DFT results

RuRh2Pt [I-4m2], (100) surface, 9.5 Å film | HSE03 | electron work function 5.3 eV
ZrTiN [C2/m], (001) surface, 14.8 Å film | HSE06 hybrid DFT | electron work function 3.8 eV